Computed values

According to DFT (r2SCAN), La2CdPbO4Br2 (Amm2) has an average nearest-neighbor distance around Cd (CN = 4) of 2.227 Å.

According to DFT (r2SCAN), PbMg2CdZn2Se6 (Cm) has an average nearest-neighbor distance around Cd (CN = 4) of 2.672 Å and an average nearest-neighbor distance around Mg (CN = 4) of 2.586 Å.

At the hybrid DFT (HSE06) level, Cd6Te5Se (Cm) shows an average nearest-neighbor distance around Cd (CN = 4) of 2.813 Å.

According to DFT (r2SCAN), CdHg3S3Te (Pmn21) has an average nearest-neighbor distance around Cd (CN = 4) of 2.624 Å.

At the DFT (r2SCAN) level, ZnCd3Te4 (Amm2) shows an average nearest-neighbor distance around Cd (CN = 4) of 2.834 Å.

At the hybrid DFT (HSE06) level, Mg2Cd2HgSeTe4 (Cm) shows an average nearest-neighbor distance around Cd (CN = 4) of 2.814 Å and an average nearest-neighbor distance around Mg (CN = 4) of 2.767 Å.

At the DFT-PBEsol level, K2SrCdNiS4 (Cm) shows an average nearest-neighbor distance around Cd (CN = 4) of 2.501 Å and an average nearest-neighbor distance around Ni (CN = 4) of 2.332 Å.

At the DFT (r2SCAN) level, Mg2ZnCd2O5 (Imm2) shows an average nearest-neighbor distance around Cd (CN = 4) of 2.192 Å.

According to DFT (r2SCAN), BeCd3Se2Te2 (Fmm2) has an average nearest-neighbor distance around Cd (CN = 4) of 2.749 Å.

According to hybrid DFT (HSE06), ZnCd2HgS3Se (Pm) has an average nearest-neighbor distance around Cd (CN = 4) of 2.563 Å and an average nearest-neighbor distance around Zn (CN = 4) of 2.430 Å.

At the DFT (r2SCAN) level, Cd3MgSSe3 (Pm) shows an average nearest-neighbor distance around Cd (CN = 4) of 2.630 Å.

According to hybrid DFT (HSE06), MgHgCd2Te4 (Cm) has an average nearest-neighbor distance around Cd (CN = 4) of 2.840 Å.

According to DFT (r2SCAN), ZnCdP4 (Pc) has an average nearest-neighbor distance around Cd (CN = 4) of 2.554 Å and an average nearest-neighbor distance around Zn (CN = 4) of 2.410 Å.

At the DFT (r2SCAN) level, ZnCdHfO4 (Amm2) shows an average nearest-neighbor distance around Cd (CN = 4) of 2.149 Å.

At the DFT (r2SCAN) level, Rh2CdIn3 (Fmmm) shows an average nearest-neighbor distance around Cd (CN = 4) of 2.760 Å.